DFT results

MnTiVSe4 (P1), Ti-site Ru (Ru_Ti), 1 in 4 by r²SCAN+rVV10 (remark: doubtful: it includes the strain energy of another functional's geometry) -> substitution energy 2.8 eV
Ba2Ag3GaAl4 (C222), Ba-site Sr (Sr_Ba), 1 in 6 by BEEF-vdW (remark: doubtful: it includes the strain energy of another functional's geometry) -> substitution energy -0.1 eV
Co2AgS4 (I4_1/amd), Ag-site Pb (Pb_Ag), 1 in 4 by BEEF-vdW -> substitution energy -0.1 eV
HfTi3Al2C2 (P3m1), Ti-site Nb (Nb_Ti) (site 3 of 3), 1 in 12 by rev-vdW-DF2 (remark: doubtful: it includes the strain energy of another functional's geometry) -> substitution energy 0.2 eV
Ti2V2GeSi (P4mm), Mo substituting for V, 1 in 8 by DFT (PBEsol) -> substitution energy 0.2 eV
PdNi4Cu3 (P2/c), Cu-site Zn (Zn_Cu) (site 1 of 2), 1 in 12 by DFT (r2SCAN) -> substitution energy -0.6 eV
wolframite-type scandium tantalate, O-site Br (Br_O) (next to 2 Sc and 1 Ta), 1 in 16 by vdW-DF2 (remark: doubtful: it includes the strain energy of another functional's geometry) -> substitution energy 6.5 eV
Au13Cu3 (Amm2), Au-site Pt (Pt_Au) (site 4 of 7), 1 in 26 by MACE-MPA-0 (machine-learned potential) -> substitution energy 0.1 eV
BaCa2Au2 (Cmc21), Sr substituting for Ba, 1 in 6 by PET-OMAD-S (machine-learned potential) -> substitution energy -0.1 eV
Ge5Si7 (P2), Ge-site Ga (Ga_Ge) (site 1 of 3), 1 in 10 by DFT (r2SCAN) -> substitution energy 0.4 eV
CaScAu4 (P4/mmm), Au-site Li (Li_Au) (next to 5 Au, 4 Ca and 1 Sc), 1 in 16 by r²SCAN+SOC -> substitution energy 0.4 eV
sodium hexafluorobismuthate (R-3), Na-site Ba (Ba_Na), 1 in 4 by DFT (PBEsol) -> substitution energy -3.8 eV
delta-chromium, substitutional Ru dopant (Ru_Cr) (12-fold site), 1 in 32 by PET-OMat-S (machine-learned potential) -> substitution energy -0.1 eV
SrGa2B2O7 (R32), B-site Al (Al_B), 1 in 8 by DFT (PBEsol) -> substitution energy 0.5 eV
chalcopyrite copper gallium telluride, Ga-site Pt (Pt_Ga), 1 in 8 by rev-vdW-DF2 (remark: doubtful: it includes the strain energy of another functional's geometry) -> substitution energy 1.3 eV
HfPdAgIn (F-43m), Si substituting for In, 1 in 8 by vdW-DF (remark: doubtful: it includes the strain energy of another functional's geometry) -> substitution energy 0.4 eV
Zr3TiS8, As substituting for S (next to 1 Ti and 2 Zr) in a sheet, 1 in 24 by rev-vdW-DF2 (remark: doubtful: it includes the strain energy of another functional's geometry) -> substitution energy 2.7 eV
Ta3V7Ge6 (P-62m), Ge-site In (In_Ge) (next to 2 Ge, 2 Ta and 7 V), 1 in 12 by hybrid DFT (HSE06) -> substitution energy 2.0 eV
Ca3Pt6PdB2 (C2/m), Pt-site Au (Au_Pt), 1 in 18 by PET-MAD-S 1.6 (machine-learned potential) -> substitution energy 1.0 eV
Rb2NbCl6 (Fm-3m), Nb-site Sb (Sb_Nb), 1 in 4 by DFT (PBEsol) -> substitution energy 1.6 eV
W2MoGe3Si3 (Fmm2), Si-site Zn (Zn_Si) (next to 1 Ge, 4 Mo, 4 Si and 1 W), 1 in 12 by DFT (PBEsol) (remark: doubtful: it relaxed to a cell whose proportions differ from the given one's by over 8%) -> substitution energy 1.1 eV
hexagonal lithium peroxide (P6_3/mmc), Li-site Be (Be_Li) (site 2 of 2), 1 in 16 by DFT (r2SCAN) -> substitution energy -1.2 eV
LaIr4Zn8 (C2/m), Hg substituting for Zn (next to 4 Ir and 6 Zn), 1 in 16 by PET-MAD-S 1.6 (machine-learned potential) -> substitution energy 1.1 eV
Ba2AgIn2 (C2/m), In-site Mg (Mg_In) (3-fold site), 1 in 12 by rev-vdW-DF2 (remark: doubtful: it includes the strain energy of another functional's geometry) -> substitution energy 0.7 eV